crystal & system & functional & remark & infrared intensity per cell for polarization perpendicular to the surface [km/mol] \\
\hline
(0001) face of beta-Si$_{3}$N$_{4}$ carrying 6.0 NH$_{2}$ sites and 6.0 NH sites per nm² & band of the rock of NH2 bonded to Si (one mode per cell) at the reacting site after the step N-H* + SiMe2(NMe2)2 → N-SiMe2(NMe2)* + HNMe2, cell area 1.5 nm² & DFT-PBEsol & not checked against measurements; the product may have lower forms & 12 \\